crystal & functional & interfacial separation [Å] \\
\hline
NiAl(110)/HfO$_{2}$(210) (polar orthorhombic hafnia type) interface & r²SCAN+rVV10 & 1.86 \\
TiN(001)/rhombohedral perovskite-type LaAlO$_{3}$(11$\bar{2}$0) interface & r²SCAN+rVV10 & 2.02 \\
Cr(110)/Al$_{2}$O$_{3}$(100) (β-gallia type) interface & r²SCAN+rVV10 & 2.45 \\
Al(001)/Li-terminated γ-LiAlO2-type LiAlO$_{2}$(101) interface & r²SCAN+rVV10 & 1.60 \\
Pt(001)/In$_{2}$O$_{3}$(0001) (corundum type) interface & r²SCAN+rVV10 & 1.20 \\
Rh(001) on InTaO4(010) (wolframite structure) & r²SCAN+rVV10 & 1.97 \\
Ag(001)/SrO-terminated cubic perovskite-type SrTiO$_{3}$(001) interface & r²SCAN+rVV10 & 2.65 \\
Ru(0001)/Ga$_{2}$O$_{3}$(11$\bar{2}$0) (corundum type) interface & r²SCAN+rVV10 & 2.04 \\